formula & space group & case & experimental value & method & theoretical bandgap energy [eV] \\
\hline
wurtzite MgSe & P6$_3$mc, No. 186 & (10-10) plane strained biaxially by -1.5% & unstrained MgSe (zinc blende, F-43m): band gap 4.05 eV (300 K) & hybrid DFT (HSE06) & 3.62 \\